| compound | space group | case | functional | result |
|---|---|---|---|---|
| Rb3NbSe3Te | Cmc21 | - | HSE06 hybrid DFT | V/N 39.0 Å3/atom |
| MnHfF6 | Fm-3m | neutral vacancy on the manganese sublattice, 32-atom supercell | r²SCAN+rVV10 | net μ_spin per cell 13 Bohr magnetons; largest on-site spin moment 3.860 Bohr magnetons |
| Ti6Ag3Au5 | Amm2 | - | MACE-MPA-0 (machine-learned potential) | polycrystalline shear wave velocity 2.027 km s⁻¹; Debye temperature derived from elastic moduli 263.1 K |
| Ba4CaF10 | I4/m | (101) surface, 10.2 Å film | HSE06 hybrid DFT | mean nearest-neighbour distance 2.440 Å; slab thickness between the outermost nuclei 10.73 Å; minimum nearest-neighbour distance 2.238 Å |
| ScCu4P2 | P4_2/mnm | neutral phosphorus-on-copper antisite, 28-site supercell, all Δμ = 0 relative to the elemental phases | r2SCAN meta-GGA | formation energy 1.95 eV |
| Ga4AlP3Sb2 | Cm | (010) surface, 4.0 Å film | optPBE-vdW | ionisation energy 5.43 eV |
| ZrPdIn5 | P4/mmm | substitutional nickel on the palladium site, 1 in every 4 substituted | r2SCAN meta-GGA | DOS near E_F (about ±0.4 eV) 0.454 states/eV per atom |
| PtNi3 | R-3m | (10-10) surface, 6.8 Å film | HISS | total magnetic moment per atom 0.80 μB/atom |